With B3LYP-D4/C-PCM, we obtain for the fourth intermediate in the aqueous cleavage of the Si-N bond of Si(NH2)2F-NHSiH3 (a cluster model of silicon nitride) by HF with H3O⁺ (3 further explicit waters, etchant at 1 mol/L, its parts already together, associative path; at this point: adduct) a Si–N distance to the leaving group of 1.948 Å, an internuclear separation R(Si–O) of the new bond of 1.720 Å and an angle between the newly formed bond and the leaving-group bond of 92 degrees.
With optB88-vdW//rev-vdW-DF2, we obtain for the reaction BH3* + Cl* → BH2* + HCl* on Rh(111) precovered with 4.0 Cl per nm² (1.01 nm² cell) (remark: the same calculation in rev-vdW-DF2 missed its lab check on clean surfaces' barriers; only an estimate, as no saddle converged; the top lies below the separated reactants or products) an activation barrier with respect to the separately adsorbed reactants of 0.91 eV.
With r2SCAN on r2SCAN+rVV10 geometries, we obtain for the reaction Si-O + H2S → Si-SH + H-O of one molecule with one Si-O bond in organosilica glass (SiCOH) with Si:CH3 = 3:2 (model composition Si27C18O45H54) (at the bond with the lowest transition state found) (remark: barely checked against measurements; the glass is a bond-switching model; probably about 0.2 eV too low, to judge by coupled cluster on molecules) a transition-state energy above the molecule's lowest state beside the bond of 1.80 eV.
Calculations on the gas-phase dissociative ionization e⁻ + Ga(CH2Ph)Cl2 → Ga(CH2Ph)Cl⁺ + Cl + 2 e⁻ with PBE0-D3(BJ)//ωB97X-D3(BJ) (remark: not checked against measurements) yield a thermochemical threshold at 0 K of 10.98 eV.
With r²SCAN, we obtain for interstitial boron diffusion in GaAs (path: the lowest for long-range travel, charge -1) (remark: a rival form or path lies close; this method missed its lab check) a ΔVm (> 0 if the migration barrier rises under compression) of 1.9 Å3, a rate of change of the diffusion barrier with equibiaxial tensile strain in the (001) plane, lowest value over orientations of -37 meV/%, a dE_m/dε for in-plane biaxial strain, (001) plane (ε > 0 in tension, max. over orientations) of 31 meV/%, a min. dE_m/dε over orientations (uniaxial stress ∥ [110], tensile ε > 0) of -34 meV/% and a max. dE_m/dε over orientations (uniaxial stress ∥ [110], tensile ε > 0) of 24 meV/%.
Calculations on the gas-phase reaction Zn(C2H5)(hfac) → ZnH(hfac) + C2H4 (hfac: hexafluoroacetylacetonate) with PBE0-D3(BJ) yield an imaginary frequency of the transition state (magnitude) of 828 1/cm, a stretched C-H bond length in the TS geometry (bond breaking) of 1.671 Å, a stretched Zn-C bond length in the TS geometry (bond breaking) of 2.072 Å and a Zn-H bond length in the transition state (forming bond) of 1.664 Å.
Calculations on the reaction [C2H3O2]* + MoCl5 → Cl* + [C2H3O2]MoCl4 at a full inhibitor layer of acetic acid (bound by AcOH + OH* → C2H3O2* + H2O; 0.7 per nm²) on methylated amorphous SiO2 with 2.8 × 10¹⁴ Si-CH3/cm² and 1.4 × 10¹⁴ OH/cm² (SiOCH model) (1.45 nm² cell) with r2SCAN+rVV10 (remark: not checked against measurements; one patch of a glass that a learned potential made; the slab may have a lower form) yield a final-state energy with products adsorbed, relative to reactants at infinite separation of -0.12 eV and a ΔE_rxn (separated reactants → separated products) of -0.11 eV.
Calculations on the gas-phase reaction Zr(MeCp)(OMe)3 → Zr(MeCp)(OMe)2 + OMe with a collision-limit estimate on CCSD(T)//PBE0-D3(BJ) (remark: not checked against measurements) yield a log10(k∞,max/s⁻¹) at 200 °C of -29.9, a log10(k∞,max/s⁻¹) at 300 °C of -21.3 and a log10(k∞,max/s⁻¹) at 400 °C of -15.2.
With LAK on r2SCAN geometries, we obtain for InP (F-43m) with Si on 3.12% of the In sites (6.1×10²⁰ cm⁻³) (periodic array of neutral dopants, at the undoped r2SCAN+rVV10 lattice, no spin-orbit coupling) (remark: not checked against measurements; the sampled k-points may miss some valleys) a Fermi level relative to the conduction band minimum of the undoped host at the same electron concentration with a jellium background of 0.817 eV.
Calculations on the ZrCl4/monoclinic HfO2(-111) adsorption system, bare surface (coverage 0.76 per nm², intact) with r2SCAN+rVV10 (remark: partly dissociated, with a bond stretched by over 18%) yield a net Bader charge of the adsorbate of -0.22 e and an adsorption-induced vacuum level shift of 0.79 eV.
With HSE06 on r2SCAN geometries, we obtain for an O atom (bonded to 3 In; 3.29 Å from the defect) at an O vacancy (charge +2; the missing O was bonded to 2 In, 1 Ga and 1 Zn; nearest metals Ga at 1.7 Å, Zn at 2.1 Å, In at 2.4 Å, In at 2.5 Å and In at 3.5 Å) in amorphous indium gallium zinc oxide with an atomic ratio of In:Ga:Zn = 2:3:1 (remark: such values missed their lab check; a learned potential made the glass; includes a lasting rearrangement of the glass) a ¹⁷O quadrupolar coupling constant C_Q of -4.82 MHz.
Calculations on BH3 over a complete fcc-hollow H adlayer on Ru(0001) (coverage 0.99 per nm², intact) with r2SCAN+rVV10 (remark: a bond of the surface opens) yield a shortest B_ads–Ru_surf bond distance of 2.29 Å, a shortest H_ads–Ru_surf bond distance of 1.71 Å, a shortest B_ads–H_surf bond distance of 1.32 Å and a largest change in B–H bond distance upon adsorption of 0.132 Å.
With B2GP-PLYP-D3(BJ)//ωB97X-D3(BJ), we obtain for the gas-phase dissociation SnHF → SnF + H (remark: not checked against measurements) an energy required to break the bond at T = 0 K of 2.46 eV.
Calculations on [Pd(OH)4(H2O)2](aq) (octahedral, singlet) with B3LYP-D4/C-PCM with no outer waters yield a shortest bond distance r(Pd–OH) of 1.934 Å, a longest Pd–OH bond length of 1.994 Å and a bond length R(Pd–OH₂) of 2.121 Å.
With r2SCAN+rVV10, we obtain for the band of the antisymmetric Si-N stretch of NH bonded to two Si (one mode per cell) on (0001) face of beta-Si3N4 carrying 6.0 OH sites and 6.0 NH sites per nm² (1.5 nm² cell) (remark: such values missed their lab check in r2SCAN+rVV10; less sure, as it couples to atoms that were held) a vibrational frequency in the harmonic approximation of 903 1/cm.
Calculations on gaseous Si(NMe2)3(OMe) (name: tris(dimethylamino)(methoxy)silane) with ωB97M-V//ωB97X-D3(BJ) (remark: not checked against measurements) yield a first vertical ionization energy of 7.93 eV and a first adiabatic ionization energy of 7.31 eV.
Calculations on a free-standing (111) slab of polar orthorhombic (Pca21) ZrO2 with 5 cation layers (polar axis c, with 4 × (O added as a peroxide) on each face per 46 Å² cell) with r2SCAN+rVV10 (remark: not checked against measurements) yield a cation interlayer distance d_1,2, counted from the positive polar face of 3.041 Å, a cation interlayer distance d_2,3, counted from the positive polar face of 2.981 Å, a cation interlayer distance d_3,4, counted from the positive polar face of 3.004 Å and a cation interlayer distance d_4,5, counted from the positive polar face of 3.115 Å.
With r2SCAN-D4//ωB97X-D3(BJ), we obtain for the product complex of the gas-phase protolysis RuCp2 + HCl → RuCpCl + CpH (singlet) (remark: not checked against measurements) an enthalpy relative to the separated reactants at 298 K of 31.5 kJ mol⁻¹.
With HSE06//r2SCAN+rVV10, we obtain for initially clean anatase TiO2(101) after substitution of 2.6 O atoms per nm², each by 2 F (1.16 nm² cell) a ΔE_vac vs. the unmodified surface (referenced to the potential deep in the slab) of 1.12 eV.
Calculations on substrate-free 1L-GaSe with one adsorbed H atom with r2SCAN+rVV10 (remark: the same atoms are lower as another defect; not checked against measurements) yield a binding energy of the free neutral atom to the sheet (positive if bound) of 0.38 eV.
With HISS + one-dimensional multiphonon theory with HSE06 coupling, we obtain for technetium at the silicon position (TcSi) in 4H-SiC [P63mc, #186] (on the hexagonal site of Si, net spin 1 μB at charge 0 and 0 μB at charge -1) (remark: other routes probably dominate; such values missed their lab check badly, and real capture can be far faster) a σn (direct multiphonon, 300 K, q = 0) of 5.1e-19 cm².
With r²SCAN, we obtain for copper at the carbon position (CuC) in Ti3SiC2 [P63/mmc, #194] a partial charge on copper from Bader analysis of -1.11 e, a μ(Cu) of 0.0 μB, a trace of the relaxation volume tensor of 11.4 Å3 and a shortest Cu-Ti interatomic distance of 2.26 Å.
Calculations on interstitial hydrogen in amorphous indium gallium oxide (In:Ga = 3:1) (mean over sites, Fermi level at the conduction band minimum, against ½H2) with HSE06 (relaxed in HSE06) (remark: a learned potential made the glass; not checked against measurements; some of its traps are shallow in r2SCAN, and may ionise in a larger cell) yield a charged-state formation energy (q = -1) of 0.94 eV and a ΔEf for q = -1, considering only hydridic H for q = -1 of 1.52 eV.
With r2SCAN+rVV10, we obtain for the band of the bend of OH bonded to two Al (the highest in wavenumber of 3 such; 8 modes per cell) at the reacting site before the step O-H* + HfI4 → O-HfI3* + HI on hydroxylated α-Al2O3(0001) surface with 15.3 bridging OH groups per nm² (1.4 nm² cell) (remark: such values missed their lab check in r2SCAN+rVV10) an intensity-weighted average harmonic wavenumber of 923 1/cm and a harmonic frequency of the deuterated isotopologue (D replacing H) of 694 1/cm.
With r2SCAN+rVV10 on rev-vdW-DF2 geometries, we obtain for an ordered monolayer of the phosphonic acid C8H19O3P (R-PO(OH)2 → RPO3* + H2, R = octyl) on clean TiN(100) (3.2 molecules per nm², 2 per cell) (remark: not checked against measurements) a grafting energy per molecule from the vapour onto the ungrafted surface (favourable when negative) of -3.97 eV and a work function of the bare surface of 2.79 eV.
Calculations on W on In's site near the interface of amorphous Al2O3 on amorphous In3GaZn2O8 (2.5 Å into the amorphous In3GaZn2O8 from interface 1) with TASK (remark: one site in one model; the glass itself may hold the carrier; the same calculation in HSE06 missed its lab check) yield a thermodynamic charge-state transition energy (+3/+2) measured from the valence band top of amorphous In3GaZn2O8 of 1.66 eV.
With harmonic transition-state theory on r2SCAN+rVV10//rev-vdW-DF2, we obtain for the dissociation of adsorbed SiCl2CH3 into adsorbed CH3 and SiCl2 on the Si-terminated (112) surface of tetragonal MoSi2 (remark: the same calculation in rev-vdW-DF2 missed its lab check on barriers; only an estimate, as no saddle converged) a log10 k_fwd (s⁻¹) at 200 °C of 1.3, a log10 k_fwd (s⁻¹) at 300 °C of 3.2, a log10 k_fwd (s⁻¹) at 400 °C of 4.5 and a log10 of the reverse reaction rate per site in s⁻¹ at unit coverages and 300 °C of 1.7.
With r2SCAN+rVV10, we obtain for a 5-layer stack of H-MoTe2 in AbA BcB CaC AbA BcB stacking (sites lettered from the bottom, anions in capitals) (remark: not checked against measurements) a CBM energy at 0.60 of the distance from Γ to K, referenced to the top-surface vacuum level of -4.114 eV, a CBM weight on layer 1 from the bottom of 30 %, a CBM weight on layer 2 from the bottom of 41 %, a CBM weight on layer 3 from the bottom of 22 %, a CBM weight on layer 4 from the bottom of 7 % and a CBM weight on layer 5 from the bottom of 1 %.
Calculations on gaseous RhCl2⁺ (quintet, cation of: rhodium dichloride) with r2SCAN-D4//ωB97X-D3(BJ) (remark: the singlet is spin-contaminated, so the true gap may differ much; a ground state's spin is unsure) yield an electronic energy difference (singlet minus quintet) of 0.48 eV.
Calculations on Al(C2H5)_ads → Al_ads + C2H5_ads on Al/Sc-terminated Al3Sc(111) with r2SCAN+rVV10//rev-vdW-DF2 (remark: the same calculation in rev-vdW-DF2 missed its lab check) yield a barrier height from the adsorbed reactant to the transition state of 1.31 eV.
With ωB97M-V/SMD//B3LYP-D4, we obtain for the H2O2-induced oxidation in water of the Ge–Si linkage in a GeH(GeH3)(SiH3)–SiH3 cluster representing SiGe (3 further explicit waters, etchant at 1 mol/L, an alternative to the lowest path found, one-step oxidation) (remark: this method missed its lab check; ωB97M-V's barriers for Ge and SiGe are far above those from measured etch rates) a largest free energy barrier at 25 °C measured from the reactants or any preceding minimum of 138.7 kJ mol⁻¹.
With ωB97X-D3(BJ), we obtain for the transition state for WF6 + SiF(OH)(OSiH3)2 → W(OSiF(OSiH3)2)F5 + HF in the gas phase (singlet path; second reactant: a molecular model of a silanol beside a fluoride; surface modeled: silica) a length of the developing hydrogen–fluorine bond of 1.08 Å and a Mayer bond order between the bond-forming H and F atoms of 0.59.